{"compound": "monoclinic Ag4Au4SeS3", "space_group": "Cm", "method": "LDA", "remark": "doubtful: it includes the strain energy of another functional's geometry", "AgAuS–AgAuSe mixing energy (P21/m endmembers as reference) [meV/atom]": 4.892}